Simulation summary

Crystal & Space group & Case & Theory & Median free path (heat carriers) [nm] & Median speed (heat carriers) [km/s] & Median lifetime (heat carriers) [ps] \\
\hline
Mg4MnO5 & C2/m & at T = 300 K & r2SCAN+U & 47 & 5.2 & 8.4 \\